Computed values

Ti6SnSb2 (P-62m), (10-10) surface, 18.6 Å film
functional: HISS
calculated bandgap energy: 0.00 eV

LaGa$_6$ (101) (P4/nbm, tetragonal), 4.7 Å thin film
functional: HSE06 hybrid DFT
calculated bandgap energy: 0.00 eV